First-principles data

A sheet of TiSn2S3Se3 (+0.5% uniaxial strain along a shortest lattice vector) was studied in PET-MAD-S 1.6+D3(BJ) (machine-learned potential), where its ΔE vs. the undeformed cell equals 0.214 meV/atom and its 2D uniaxial stress σ (positive in tension) equals 0.336 N/m.
In2 S1 Se1 in P3m1 (at 4.5 GPa) was studied in LDA, where its hole effective mass m<sub>h</sub>* harmonically averaged over directions equals 0.283 m_e.
Within LDA, an isolated sheet of Ga1 Se1 (biaxial strain ε<sub>∥</sub> = +2%) is found to have a ΔE vs. the undeformed cell of 7.199 meV/atom and an average in-plane stress σ<sub>2D</sub> (+ tensile, − compressive) of 1.849 N/m.
Se1 Te1 Zn2 in P-4m2 was studied in GGA-PBEsol, where its volume per atom equals 25.1 Å³/atom.
Within rigid-ion Morse (force field), O9 Sr3 Ti2 Zr1 in P4/mmm ((110) in-plane biaxial strain of +2%) is found to have a ΔE vs. the undeformed cell of 10.39 meV/atom and an average in-plane stress (tensile positive) of 6.244 GPa.
K2Y2V3O10 in I4/mmm was studied in r²SCAN, where its largest local magnetic moment (spin contribution) equals 1.000 μ_B.
An isolated sheet of Hf2 S5 Se1 Ti1 was studied in GGA-PBE, where its ionisation energy equals 5.94 eV.
ilmenite-type LiAsO<sub>3</sub> ((0001) in-plane biaxial strain of -1.6%) was studied in PET-OMAD-S (machine-learned potential), where its ΔE vs. the undeformed cell equals 6.427 meV/atom and its average in-plane stress (tensile positive) equals -6.727 GPa.
Within GGA-PBE, C5 Pb1 Si4 in R3m (+0.5% strain applied along the [0001] axis) is found to have a lattice constant a of 3.217 angstrom, a cell length c of 40.17 angstrom, a volumetric mass density of 5.253 g/cm³, a mean distance to the closest neighbouring atom of 1.918 angstrom, a shortest bond length from Si to its first coordination sphere of 1.842 angstrom and a longest Si–X distance (X = first-shell neighbor) of 1.959 angstrom.
Within GGA-PBEsol, Ni1 Ti3 in R-3m is found to have a volume per atom of 14.9 Å³/atom.
Within GGA-PBEsol, Ba2 La1 Nb1 O6 in C2/m ((010)-plane biaxial strain: +1.5%, cell clamped out of plane) (remark: doubtful: the k-points may have missed a band edge, or a crossing of bands) is found to have a hole effective mass m<sub>h</sub>* harmonically averaged over directions of 3.269 m_e.
Pb5 S3 Se2 in R-3m ((0001) in-plane biaxial strain of +3%) was studied in RPBE, where its ΔE vs. the undeformed cell equals 11.49 meV/atom and its average in-plane stress (tensile positive) equals 2.064 GPa.
Li2 Nb1 O6 Ta1 in C2 was studied in MACE-MPA-0 (machine-learned potential), where its relative energy E<sub>rel</sub> (reference: C2/m ordering) equals -0.336 meV/atom.
Within PET-MAD-S 1.6 (machine-learned potential), Ga4 P1 Sb3 in P-43m is found to have a volume per atom of 26.5 Å³/atom.
C1 Hf1 Ti1 in R3m ((10-10) in-plane biaxial strain of +1%) was studied in GGA-PBE, where its volume per atom equals 15.1 Å³/atom.
Al3P2As in P3m1 was studied in GGA-PBEsol, where its volume per atom equals 21.5 Å³/atom.
Al2 In3 N6 Sc1 in Cm was studied in PET-OMAD-S (machine-learned potential), where its lowest zone-centre optic mode frequency (negative when imaginary) equals 87.10 cm⁻¹.
Al7 Co1 Ti4 in Imm2 ((001) in-plane biaxial strain of -4.5%) was studied in AM05, where its calculated bandgap equals 0.00 eV.
Co1 In2 La1 in Cmcm was studied in GGA-PBE, where its enthalpy of formation equals -0.25 eV per atom.
B20 CoSi in P213 (+0.5% biaxial strain in the (111) plane) was studied in PET-MAD-S 1.6 (machine-learned potential), where its volume per atom equals 10.6 Å³/atom.
Cr2 Tl1 in I4/mmm ((001) in-plane biaxial strain of -3%) was studied in LDA, where its mean density of states in a window of roughly ±0.2 eV centred on E<sub>F</sub> equals 0.966 states/eV per atom and its mean magnitude of the group velocity on the Fermi surface equals 2.853 10⁵ m/s.
Within r²SCAN, Al3 As2 Sb1 in P3m1 is found to have an average electron effective mass of 0.12 m_e.
Within LDA, Ir1 Si4 Ti3 in Pm (-1% strain applied along the [001] axis) is found to have a mean density of states in a window of roughly ±0.2 eV centred on E<sub>F</sub> of 0.539 states/eV per atom, a ΔE vs. the undeformed cell of 0.589 meV/atom and a σ<sub>uniaxial</sub> (tensile > 0) of -1.382 GPa.
Within PET-MAD-S 1.6 (machine-learned potential), As2 Ga1 In1 in P3m1 ((11-20) in-plane biaxial strain of +1.5%) (remark: without LO-TO splitting) is found to have a highest phonon wavenumber at q = 0 (without LO–TO splitting) of 234 cm⁻¹.
Within PET-OMAD-S (machine-learned potential), SnGe3Se3Te in Pm (remark: doubtful: it includes the strain energy of another functional's geometry) is found to have an enthalpy of formation of -0.22 eV per atom.
Nb3 P1 in I-42m (at 20 GPa) was studied in GGA-PBEsol, where its lattice constant a equals 9.888 angstrom, its cell length c equals 4.850 angstrom, its volumetric mass density equals 8.676 g/cm³, its mean distance to the closest neighbouring atom equals 2.499 angstrom, its shortest bond length from P to its first coordination sphere equals 2.493 angstrom and its longest P–X distance (X = first-shell neighbor) equals 2.515 angstrom. In experiments on Nb3 P1 (P42/n) at ambient pressure, the density is 7.875 g/cm³ (X-ray).
Ge1 O3 Sn1 in Amm2 was studied in GW (G0W0 from PBE), where its calculated min. direct gap equals 3.355 eV.
Within GGA-PBEsol, C3 Mo1 Nb2 Ta1 in R3m (remark: doubtful: it includes the strain energy of another functional's geometry) is found to have an enthalpy of formation of -0.56 eV per atom.
Within GGA-PBE, B5 C1 In3 in Amm2 is found to have a volumetric mass density of 5.796 g/cm³, a mean distance to the closest neighbouring atom of 1.957 angstrom, a lattice constant a of 5.213 angstrom, a lattice parameter b of 2.791 angstrom, a cell length c of 16.17 angstrom and an average distance from the In site to its 12 nearest neighbors of 2.946 angstrom.
C5 Si3 Ti2 in P3m1 (+1.6% strain applied along the [1-100] axis) was studied in GGA-PBEsol (remark: doubtful), where its hole effective mass m<sub>h</sub>* harmonically averaged over directions equals 0.694 m_e.
Within GGA-PBEsol, OsSi in P213 (on the lattice of FeSi) is found to have a calculated bandgap of 0.28 eV. Measurements on unstrained OsSi (cubic, P213) find a band gap of 0.34 eV.
L12 NbCo3 in Pm-3m was studied in GGA-PBEsol, where its mean magnitude of the group velocity on the Fermi surface equals 2.639 10⁵ m/s, its modulus of rigidity (Hill average) equals 148.3 GPa, its E<sub>Hill</sub> equals 374.4 GPa, its C<sub>11</sub> equals 408.8 GPa, its C<sub>12</sub> equals 189.7 GPa and its C<sub>44</sub> equals 181.5 GPa.